Crystal  Symmetry  Case  Theory  Remark  Result
one Pb atom on defect-free freestanding single-layer 1H-WSe<sub>2</sub>  -  -  HSE06+rVV10 on r²SCAN+rVV10 geometries  the same calculation in r2SCAN+rVV10 missed its lab check  binding energy (at its deepest site, against the free atom, positive if bound) 0.95 eV; energy relative to the free atom (at the transition state for passing through) 5.14 eV
cubic copper (Cu)  #225  B-C pair (interstitial B and interstitial C), pair at 1.56 Å in a cell of 108 lattice sites, bridged by 2 host atoms, 6 Cu in the first shell of B, 6 in that of C  PBEsol on rescaled r²SCAN geometries  not checked against measurements; the lone B has another site of nearly the same energy  binding energy (positive if they attract) 0.298 eV
Ni adatom on a free-standing 1H-WSe<sub>2</sub> monolayer containing a single top-layer Se vacancy  -  -  RPBE on r²SCAN+rVV10 geometries  the same calculation in r2SCAN+rVV10 missed its lab check  binding energy (at its deepest site, against the free atom, positive if bound) 3.68 eV; energy relative to an adatom on the pristine sheet (at its deepest site) -1.67 eV
lone Pd atom on free-standing graphene with a 4-vacancy cluster comprising one C site and its three adjacent sites  -  -  RPBE on r²SCAN+rVV10 geometries  the same calculation in r2SCAN+rVV10 missed its lab check  binding energy (at its deepest site, against the free atom, positive if bound) 2.09 eV; energy relative to an adatom on the pristine sheet (at its deepest site) -1.44 eV
one Ga atom on defect-free freestanding single-layer 1T-HfSe<sub>2</sub>  -  -  RPBE on r²SCAN+rVV10 geometries  the same calculation in r2SCAN+rVV10 missed its lab check  binding energy (at its deepest site, against the free atom, positive if bound) 1.78 eV
h-BN monolayer, free-standing, with a 21.8° tilt grain boundary of 5- and 7-membered rings with like-atom N-N bonds, and one Ta atom  -  -  r²SCAN+rVV10  this method missed its lab check  binding energy (at its deepest site, against the free atom, positive if bound) 4.90 eV; energy relative to the free atom (at the transition state for passing through) -0.08 eV; energy relative to bulk Ta (at its deepest site) 3.41 eV; energy relative to bulk Ta (at the transition state for passing through) 8.23 eV; energy relative to an adatom on the pristine sheet (at its deepest site) -4.10 eV; energy relative to an adatom on the pristine sheet (at the transition state for passing through) 0.73 eV
one Ti adatom on unsupported monolayer 1H-MoS<sub>2</sub> with both S sites of one vertical column occupied by O  -  -  HSE06+rVV10 on r²SCAN+rVV10 geometries  the same calculation in r2SCAN+rVV10 missed its lab check; a lower state that displaces an atom of the sheet isn't counted  binding energy (at its deepest site, against the free atom, positive if bound) 3.29 eV; energy relative to an adatom on the pristine sheet (at its deepest site) -1.06 eV
one Ni atom on free-standing monolayer 1H-WS2 with two S vacancies, one in each face and as close as they can be  -  -  r²SCAN+rVV10  this method missed its lab check  binding energy (at its deepest site, against the free atom, positive if bound) 3.97 eV; energy relative to the free atom (at the transition state for passing through) -1.27 eV; energy relative to bulk Ni (at its deepest site) 0.87 eV; energy relative to bulk Ni (at the transition state for passing through) 3.58 eV; energy relative to an adatom on the pristine sheet (at its deepest site) -0.98 eV; energy relative to an adatom on the pristine sheet (at the transition state for passing through) 1.72 eV
one Sn atom on free-standing pristine hexagonal bilayer SiO2  -  -  RPBE on r²SCAN+rVV10 geometries  the same calculation in r2SCAN+rVV10 missed its lab check  binding energy (at its deepest site, against the free atom, positive if bound) -0.09 eV; energy relative to the free atom (at the transition state for passing through) 2.48 eV
isolated Rh atom on substrate-free 1T-PtS<sub>2</sub> single layer with a cross-layer S vacancy pair on nearest-neighbour top and bottom sites  -  -  r²SCAN+rVV10  this method missed its lab check; the empty opening is metastable  binding energy (at its deepest site, against the free atom, positive if bound) 4.87 eV; energy relative to the free atom (at the transition state for passing through) -2.98 eV; energy relative to bulk Rh (at its deepest site) 0.92 eV; energy relative to bulk Rh (at the transition state for passing through) 2.81 eV; energy relative to an adatom on the pristine sheet (at its deepest site) -1.87 eV; energy relative to an adatom on the pristine sheet (at the transition state for passing through) 0.03 eV
one Ru atom on unsupported 1H-MoS<sub>2</sub> monolayer at 6% biaxial tensile strain with a closest pair of S vacancies split between the two faces  -  -  r²SCAN+rVV10  this method missed its lab check  binding energy (at its deepest site, against the free atom, positive if bound) 6.77 eV; energy relative to the free atom (at the transition state for passing through) -6.20 eV; energy relative to bulk Ru (at its deepest site) -0.09 eV; energy relative to bulk Ru (at the transition state for passing through) 0.48 eV; energy relative to an adatom on the pristine sheet (at its deepest site) -3.51 eV; energy relative to an adatom on the pristine sheet (at the transition state for passing through) -2.94 eV
cubic iridium (Ir)  #225  Al-Al pair (Al on Ir's site), 108-site supercell, pair separation 2.82 Å, lattice-site separation 2.72 Å, 4 common host neighbors  RPBE on rescaled r²SCAN geometries  the same calculation in r2SCAN missed its lab check on indium's pairs in Cu and Ag  binding energy (positive if they attract) -0.144 eV
one Ir atom on free-standing monolayer h-BN with a four-atom hole (one N and its three neighbours)  -  -  RPBE on r²SCAN+rVV10 geometries  the same calculation in r2SCAN+rVV10 missed its lab check  binding energy (at its deepest site, against the free atom, positive if bound) 6.65 eV; energy relative to an adatom on the pristine sheet (at its deepest site) -6.42 eV
one Pt atom on defective free-standing monolayer 1H-MoS<sub>2</sub> (a single V_S in the upper face) under 2% biaxial tension  -  -  r²SCAN+rVV10  this method missed its lab check  binding energy (at its deepest site, against the free atom, positive if bound) 6.05 eV; energy relative to the free atom (at the transition state for passing through) -1.47 eV; energy relative to bulk Pt (at its deepest site) 0.06 eV; energy relative to bulk Pt (at the transition state for passing through) 4.64 eV; energy relative to an adatom on the pristine sheet (at its deepest site) -2.79 eV; energy relative to an adatom on the pristine sheet (at the transition state for passing through) 1.79 eV
one Ir atom on suspended single-layer 1H-WSe<sub>2</sub> with one O substituting for Se on the upper side  -  -  RPBE on r²SCAN+rVV10 geometries  the same calculation in r2SCAN+rVV10 missed its lab check  binding energy (at its deepest site, against the free atom, positive if bound) 1.91 eV; energy relative to an adatom on the pristine sheet (at its deepest site) -0.07 eV
Al  Fm-3m  H-N pair (interstitial H and interstitial N), 108-site supercell  PBEsol on rescaled r²SCAN geometries  not checked against measurements; takes r2SCAN's k-mesh correction, which is too large for this functional  binding energy (of the most stable configuration found, positive if they attract) 0.115 eV
single Al adatom on freestanding graphene with one C vacancy, lattice expanded 6% in both in-plane directions  -  -  HSE06+rVV10 on r²SCAN+rVV10 geometries  the same calculation in r2SCAN+rVV10 missed its lab check  binding energy (at its deepest site, against the free atom, positive if bound) 8.40 eV; energy relative to an adatom on the pristine sheet (at its deepest site) -6.79 eV
one Pt atom on defect-free freestanding single-layer 1H-NbS<sub>2</sub>  -  -  RPBE on rev-vdW-DF2 geometries  the same calculation in r2SCAN+rVV10 missed its lab check  binding energy (at its deepest site, against the free atom, positive if bound) 3.23 eV; energy relative to the free atom (at the transition state for passing through) -1.06 eV
Al single atom on defective free-standing 1H-MoSe<sub>2</sub> monolayer with a four-atom vacancy (1 Mo + 3 neighbouring Se) cut from the upper side  -  -  HSE06+rVV10 on r²SCAN+rVV10 geometries  the same calculation in r2SCAN+rVV10 missed its lab check  binding energy (at its deepest site, against the free atom, positive if bound) 4.58 eV; energy relative to the free atom (at the transition state for passing through) -4.23 eV; energy relative to an adatom on the pristine sheet (at its deepest site) -3.10 eV; energy relative to an adatom on the pristine sheet (at the transition state for passing through) -2.74 eV
single Mn atom on suspended monolayer h-BN with a six-atom nanopore (one ring missing)  -  -  r²SCAN+rVV10  this method missed its lab check  binding energy (at its deepest site, against the free atom, positive if bound) 5.04 eV; energy relative to bulk Mn (at its deepest site) -1.58 eV; energy relative to an adatom on the pristine sheet (at its deepest site) -4.87 eV
one Ni atom on free-standing monolayer h-BN with a six-atom hole (one ring)  -  -  RPBE on r²SCAN+rVV10 geometries  the same calculation in r2SCAN+rVV10 missed its lab check  binding energy (at its deepest site, against the free atom, positive if bound) 4.75 eV; energy relative to an adatom on the pristine sheet (at its deepest site) -4.32 eV
one Mg atom on free-standing graphene with a four-atom hole (one C and its three neighbours)  -  -  r²SCAN+rVV10  this method missed its lab check  binding energy (at its deepest site, against the free atom, positive if bound) 1.57 eV; energy relative to the free atom (at the transition state for passing through) -1.57 eV; energy relative to bulk Mg (at its deepest site) 0.24 eV; energy relative to bulk Mg (at the transition state for passing through) 0.24 eV; energy relative to an adatom on the pristine sheet (at its deepest site) -1.43 eV; energy relative to an adatom on the pristine sheet (at the transition state for passing through) -1.43 eV
Li/1H-WS<sub>2</sub> free-standing monolayer with a four-S vacancy cluster made of two adjacent empty columns (one Li atom)  -  -  rev-vdW-DF2 on r²SCAN+rVV10 geometries  the same calculation in r2SCAN+rVV10 missed its lab check  binding energy (at its deepest site, against the free atom, positive if bound) 2.59 eV; energy relative to an adatom on the pristine sheet (at its deepest site) -1.30 eV
single W adatom on free-standing monolayer h-BN containing a B monovacancy with its 3 edge atoms substituted by O  -  -  RPBE on r²SCAN+rVV10 geometries  the same calculation in r2SCAN+rVV10 missed its lab check; a lower state that displaces an atom of the sheet isn't counted  binding energy (at its deepest site, against the free atom, positive if bound) -0.18 eV; energy relative to an adatom on the pristine sheet (at its deepest site) 0.06 eV